| formula | space group | case | method | remark | result |
|---|---|---|---|---|---|
| YPb3 | Pm-3m, No. 221 | at the r2SCAN equilibrium geometry | r2SCAN | - | mean Fermi velocity 10.1 ×10⁵ m/s |
| wurtzite GaN | P63mc | N on Ga's site, charge 0, C3v symmetry, local vibrational mode: the 2nd highest of 4 found about its light atoms, degenerate, in a phonon gap | r2SCAN | its lab check passed, but had no case like this; the structure may be metastable in r2SCAN; further local modes may be missing; may depend on the cell's size and k-points | harmonic wavenumber 444 cm-1; harmonic wavenumber (¹⁵N in place of ¹⁴N at the defect's N) 439 cm-1 |
| NiAs-type IrSn | P63/mmc | - | TASK | not checked against measurements | Fermi surface area summed over both spins 27.4 Å⁻²; mean Fermi velocity 10.1 ×10⁵ m/s; density of states at the Fermi level 0.342 states/(eV atom) |
| gaseous SnMeBr3 | - | name: tribromo(methyl)tin | ωB97X-D3(BJ) | - | zero-point energy 1.066 eV; lowest harmonic wavenumber 70 cm-1; highest harmonic wavenumber 3197 cm-1 |
| amorphous oxide with a metal composition of In:Ga:Zn = 4:2:3 | - | Zn atom (bonded to 5 O; 3.43 Å from the defect) at an O vacancy (charge +2; the missing O was bonded to 2 In, 1 Ga and 1 Zn; nearest metals Ga at 2.0 Å, In at 2.1 Å, In at 2.5 Å, Zn at 2.6 Å and Zn at 3.2 Å) | LAK on r²SCAN geometries | such values missed their lab check; a learned potential made the glass | quadrupole coupling C_Q of ⁶⁷Zn -11.8 MHz |
| gaseous RuCp(allyl)(CO) | - | name: (allyl)(carbonyl)(cyclopentadienyl)ruthenium | PBE0-D3(BJ)//ωB97X-D3(BJ) | not checked against measurements; the ion is at best metastable | adiabatic electron affinity (the anion is rearranged) -0.11 eV; anion vertical detachment energy (the anion is rearranged) 1.92 eV |
| coincidence interface of Cu(111) with N-terminated TiN(111) | - | commensurate 4:3 interface supercell, rotated 30°, TiN strained -2.4%/-2.4% | PBEsol | not checked against measurements; an idealized interface | work of cleaving inside the Cu, leaving its interfacial layer attached 3.56 J/m² |
| carbon | Fd-3m, No. 227 | interstitial Al atom, +2 charge state with 1 unpaired e⁻, excluding scattering by free carriers | HSE06 (partly with r²SCAN force constants) + T-matrix and Boltzmann transport | the same calculation in r2SCAN missed its lab check on dopants that give free carriers; leaves out scattering by the defect's spin or reorientation; from a small supercell, whose images affect the defect strongly | lattice thermal conductivity at 300 K (1e17 defects/cm³) 2590 W/(m K); lattice thermal conductivity at 300 K (1e18 defects/cm³) 2410 W/(m K); lattice thermal conductivity at 300 K (1e19 defects/cm³) 1580 W/(m K); lattice thermal conductivity at 300 K (1e20 defects/cm³) 662 W/(m K) |
| H-terminated Si(100)-(2×1) (one H per dimer atom) | - | Cl atom (bonded to Si of the surface) of the adsorbed product of the step Si-H* + MoCl5 → Si-Cl* + MoHCl4, at a coverage of 0.85/nm² | HSE06 ΔSCF on r²SCAN+rVV10 geometries | not checked against measurements; the product may have lower forms | core-level Cl 2p3/2 binding-energy shift (relative to Cl bonded to H in gaseous HCl) -3.62 eV |
| a-La2O3/a-SiO2 interface with a nearby oxygen vacancy | - | 0.5 Å into the amorphous La2O3 from interface 1, total charge +2, reaction: H in the O vacancy + H on a nearby anion → the vacancy + H2 | r2SCAN | one path at one site in one model; more than one step, with one saddle converged; not checked against measurements | forward barrier 3.47 eV |
| BaIr2P2 | I4/mmm | r2SCAN structure | HSE06 | - | ballistic conductance per area (across the (001) plane) 0.467 ×10¹⁵ S/m²; ballistic conductance per area (across the (100) plane) 0.491 ×10¹⁵ S/m²; ballistic conductance per area (across the (110) plane) 0.483 ×10¹⁵ S/m²; ballistic conductance per area (across the (101) plane) 0.494 ×10¹⁵ S/m²; ballistic conductance per area (across the (111) plane) 0.487 ×10¹⁵ S/m² |
| one Nb atom on free-standing monolayer 1H-MoS2 with a vacancy of one Mo and three of its S neighbours (cut from the upper face) | - | where it lands from above, in a periodic sheet of 77 atoms | r²SCAN+rVV10 | - | highest filled level relative to the vacuum (on the atom's side) -5.72 eV; lowest empty level relative to the vacuum (on the atom's side) -5.26 eV |